| crystal | symmetry | case | functional | result |
|---|---|---|---|---|
| In₂Si₂O₇ | Fd-3m, No. 227 | Cr substitutional on Si (CrSi), 1 in 8 | HISS | theoretical HOMO-LUMO energy gap ΔE_HL 3.295 eV; total spin moment per cell 2 μ_B; maximum spin magnetic moment on a single atom 1.779 μ_B |
| WMoS2Se2 | P-6m2 | V substituting for W (next to 6 S), 1 in 6 | r2SCAN | theoretical HOMO-LUMO energy gap ΔE_HL 0.000 eV |
| 1T-TiS2 | P-3m1 | - | vdW-DF2 | theoretical HOMO-LUMO energy gap ΔE_HL 0.000 eV |
| KCuSe | P6₃/mmc, No. 194 | P substitutional on Se (PSe), 1 in 8 | r2SCAN+D4 | theoretical HOMO-LUMO energy gap ΔE_HL 0.000 eV |
| W₃MoS₅Te₃ | Pm, No. 6 | As substitutional on S (AsS) (site 4 of 5), 1 in 10 | PBEsol | theoretical HOMO-LUMO energy gap ΔE_HL 0.000 eV |
| TaAs | I4₁md, No. 109 | - | optB88-vdW | theoretical HOMO-LUMO energy gap ΔE_HL 0.000 eV |
| CdSe | Fm-3m | Au substituting for Cd, 1 in 16 | MS1 | theoretical HOMO-LUMO energy gap ΔE_HL 0.000 eV |
| Ge₃Si₇ | I-4m2, No. 119 | neutral missing Si atom (VSi) (site 4 of 4), 50-atom cell | PBEsol | theoretical HOMO-LUMO energy gap ΔE_HL 0.000 eV |